Calculated properties

| Formula | Symmetry | Functional | Reflectance at 450 nm [%] | Reflectance at 550 nm [%] | Reflectance at 633 nm [%] | Reflectance at 650 nm [%] |
|---|---|---|---|---|---|---|
| Ti2CoAg | P4/mmm | r2SCAN | 48 | 47 | 51 | 52 |
| Pd12ZrMg3 | P4/mmm | r2SCAN | 60 | 61 | 56 | 56 |
| Mg8RuAg2 | Immm | r2SCAN | 67 | 65 | 63 | 62 |
| AlAg2Pd8 | C2/m | r2SCAN | 57 | 62 | 65 | 65 |
| Sn3Rh9Y3Ge2 | P-62m | r2SCAN | 47 | 52 | 56 | 56 |
| Cs2Al2GeSi | P4mm | r2SCAN | 48 | 39 | 36 | 36 |
| AuAgP4 | Cmmm | r2SCAN | 34 | 41 | 46 | 46 |
| NbTi2P | Cmcm | r2SCAN | 51 | 53 | 53 | 54 |